Task: estimate the DFT (LDA) result for Sr3AgPd2Zn3Ga3 in Cm.
Answer: N(E) within ~0.4 eV of EF 0.491 states/eV per atom

Q: What does EV93 give for As1 Ru1 Sb1 in P2_1/c?
A: The N(E) within ~0.4 eV of EF is 0.678 states/eV per atom.

Task: estimate the r2SCAN+rVV10+SOC result for Ga6N2P3As in P3m1 (+3% biaxial strain in the (0001) plane).
Answer: N(E) within ~0.4 eV of EF 0.046 states/eV per atom, strain energy 20.11 meV per atom and mean biaxial stress (tension positive) 5.855 GPa

Task: estimate the optB88-vdW result for Pt4 S2 Se5 Te1 in P3m1 (+1% biaxial strain in the (0001) plane).
Answer: N(E) within ~0.4 eV of EF 0.279 states/eV per atom

Task: estimate the r2SCAN+D3(BJ) result for Cd1 Cu4 O6 Sr1 in Pmm2 (+3.6% biaxial strain in the (001) plane).
Answer: N(E) within ~0.4 eV of EF 0.306 states/eV per atom, strain energy 24.66 meV per atom and mean biaxial stress (tension positive) 9.169 GPa

Task: estimate the DFT (r2SCAN) result for Ag1 Pd1 in P4/mmm (3 + 3 superlattice).
Answer: N(E) within ~0.4 eV of EF 0.859 states/eV per atom, Drude plasma energy ħω_p averaged over directions 5.447 eV, bare in-plane plasma frequency ωp,ab 5.783 eV, ωp ∥ c 4.705 eV, orientation-averaged ρλ product 9.554 10⁻¹⁶ Ω m² and bulk resistivity × MFP, basal plane 8.102 10⁻¹⁶ Ω m²

Task: estimate the rev-vdW-DF2 result for Ba2 Br5 in Ibam.
Answer: N(E) within ~0.4 eV of EF 0.242 states/eV per atom

Q: What does HSE06+D3(BJ) give for Hf1 Te2 in C2/m?
A: The N(E) within ~0.4 eV of EF is 0.132 states/eV per atom.

Q: What does BEEF-vdW give for Hf1 Se9 Sn4 Te1 in P3m1?
A: The N(E) within ~0.4 eV of EF is 0.117 states/eV per atom.

Q: What does DFT-PBEsol give for Hf3 In6 Mg2 Zr1 in I4mm?
A: The N(E) within ~0.4 eV of EF is 0.538 states/eV per atom, the highest phonon frequency at q = 0 for the cell used in the calculation is 229.4 1/cm and the MgHf2In3–MgZr2In3 mixing energy (P4/mmm endmembers as reference) is -0.049 meV per atom.

Task: estimate the DFT-PBEsol result for Fe1 Mo2 Ni1 Ta2 in C2/m.
Answer: N(E) within ~0.4 eV of EF 1.018 states/eV per atom, isotropic shear modulus μ (Hill approximation) 95.96 GPa, Hill Young's modulus EH 255.6 GPa, highest phonon frequency at q = 0 for the cell used in the calculation 343.7 1/cm, Ta2Fe3Ni–Ta2Mo3Ni mixing energy (R-3m endmembers as reference) 16.66 meV per atom and Hill-averaged Poisson ratio 0.332

Q: What does hybrid DFT (HSE06) give for C2 Si1 Ti2 W1 in P6_3/mmc?
A: The N(E) within ~0.4 eV of EF is 0.369 states/eV per atom, the isotropic shear modulus μ (Hill approximation) is 138.8 GPa, the Hill Young's modulus EH is 346.4 GPa, the elastic tensor component C11 is 386.4 GPa, the elastic tensor component C12 is 132.2 GPa and the elastic tensor component C13 is 164.8 GPa.